Computed values

Q: What does MACE-MPA-0 (machine-learned potential) give for KHfBr3 (space group P63/mmc, No. 194)?
A: The average volume per atom is 32.1 Å3/atom.

Q: What does MACE-MPA-0+D3(BJ) (machine-learned potential) give for Al3InGa6P10 (space group P1)?
A: The average volume per atom is 20.8 Å3/atom.

Q: What does PET-MAD-S 1.6 (machine-learned potential) give for Ta6CN5 (space group Amm2)?
A: The average volume per atom is 11.6 Å3/atom.

Task: estimate the PBEsol result for MgLa2Zn (space group P4/mmm, No. 123).
Answer: average volume per atom 27.3 Å3/atom

Task: estimate the optB88-vdW result for Ba2AlSnAs (space group P21/m, No. 11).
Answer: average volume per atom 36.0 Å3/atom

Q: What does GFN1-xTB (tight binding) give for SnSi8C (space group Cm, No. 8)?
A: The average volume per atom is 20.0 Å3/atom.

Q: What does SevenNet-l3i5 (machine-learned potential) give for TiCuNi4 (space group R3m)?
A: The average volume per atom is 12.0 Å3/atom.

Task: estimate the PBEsol result for Pd3Cu2Au3 (space group Amm2, No. 38).
Answer: average volume per atom 14.7 Å3/atom

Q: What does MACE-MPA-0 (machine-learned potential) give for Mg2CdO3 (space group C2/c, No. 15)?
A: The average volume per atom is 11.1 Å3/atom.

Q: What does r2SCAN give for LaRh2Si2 (space group I4/mmm, No. 139)?
A: The average volume per atom is 17.6 Å3/atom.

Task: estimate the r2SCAN result for Zr2Ta2NbFe (space group C2/m, No. 12).
Answer: average volume per atom 18.6 Å3/atom

Task: estimate the PET-OMAD-S+D3(BJ) (machine-learned potential) result for Hf2ZrSnS8 (space group Pm, No. 6).
Answer: average volume per atom 20.6 Å3/atom